r²SCAN gives the (100) Co2 La2 Mg3 surface (C2/m) (14.9 Å thick) an average nearest-neighbor distance ⟨d_NN⟩ of 2.673 Å, a z_max − z_min of the slab's atomic positions of 13.40 Å and a smallest interatomic separation of 2.228 Å.

mTASK gives Hf3 N4 O2 Zr1 (Amm2) (remark: doubtful) a directional harmonic mean hole mass ⟨1/m_h*⟩⁻¹ of 0.713 m_0.

HSE06 predicts that a neutral zinc vacancy defect (Vac(Zn)) in Cu4 Zn1 Zr1 (F-43m) (24 atoms per supercell) has a near-Fermi-level density of states (DOS, window half-width ≈ 0.4 eV) of 0.358 states/eV per atom.

WC gives a zinc substitutional on silicon (Zn(Si)) (site 1 of 2) in coesite (silica) (C2/c) (substituted fraction x = 1/8) a total spin magnetic moment of the cell of 2 μ_B and a largest atomic spin magnetic moment of 0.463 μ_B.